We ran r2SCAN+rVV10 on BaPd3As2Te2 in R-3m and found that its calculated band gap is 0.00 eV. When Hg2PBrCl in C2/m is calculated with HSE06, the calculated band gap is 2.08 eV. We ran PBE on Fe₄Ga₄Mn₄Y in I4/mmm and found that its calculated band gap is 0.00 eV. When KBiTe$_2$ in R-3m, rhombohedral is calculated with HSE06 with spin-orbit coupling, the calculated band gap is 0.82 eV.